{"formula": "(110)-oriented KAg₃Se₂ surface", "sg": "C2/m", "case": "thickness t = 12.7 Å", "xc": "GGA-PBE", "surface energy per unit area [J m⁻²]": 0.2}
{"formula": "(10-10)-oriented layered hexagonal AlN surface", "case": "thickness t = 11.5 Å", "xc": "revPBE+D3", "remark": "doubtful: it includes the strain energy of another functional's geometry", "surface energy per unit area [J m⁻²]": 2.5}
{"formula": "(10-10)-oriented HfN surface", "sg": "P6₃/mmc", "case": "thickness t = 5.4 Å", "xc": "PW91", "remark": "doubtful: it includes the strain energy of another functional's geometry", "surface energy per unit area [J m⁻²]": 2.1}
{"formula": "(101)-oriented Co₂B surface", "sg": "I4/mcm", "case": "thickness t = 4.8 Å", "xc": "GGA-PBEsol", "surface energy per unit area [J m⁻²]": 3.1}
{"formula": "(11-20)-oriented ScInAlN₃ surface", "sg": "P3m1", "case": "thickness t = 7.8 Å", "xc": "SevenNet-0+D3(BJ) (machine-learned potential)", "surface energy per unit area [J m⁻²]": 2.1}
{"formula": "Hg2SeTe", "sg": "P3m1", "case": "(11-20) surface, 4.5 Å film", "xc": "PBE+D3(BJ)", "remark": "doubtful: it includes the strain energy of another functional's geometry", "surface energy per unit area [J m⁻²]": 0.2}
{"formula": "(100)-oriented TiVO₄ surface", "sg": "I-4m2", "case": "thickness t = 7.5 Å", "xc": "GGA-PBE", "remark": "doubtful: it includes the strain energy of another functional's geometry", "surface energy per unit area [J m⁻²]": 0.5}
{"formula": "rock-salt YN", "sg": "Fm-3m", "case": "(001) surface, 7.4 Å film", "xc": "PW91", "remark": "doubtful: it includes the strain energy of another functional's geometry", "surface energy per unit area [J m⁻²]": 1.0}
{"formula": "Hg5Se4Te", "sg": "I-4m2", "case": "(100) surface, 8.8 Å film", "xc": "GGA-PBEsol", "surface energy per unit area [J m⁻²]": 0.2}
{"formula": "MnP-type NiSi", "sg": "Pnma", "case": "(001) surface, 5.5 Å film", "xc": "r²SCAN", "surface energy per unit area [J m⁻²]": 2.0}
{"formula": "Ta2AsP", "sg": "Imm2", "case": "(010) surface, 6.8 Å film", "xc": "GGA-PBEsol", "surface energy per unit area [J m⁻²]": 2.7}
{"formula": "(10-10)-oriented CrMoN₂ surface", "sg": "P6₃/mmc", "case": "thickness t = 7.2 Å", "xc": "PET-OMat-S (machine-learned potential)", "surface energy per unit area [J m⁻²]": 1.8}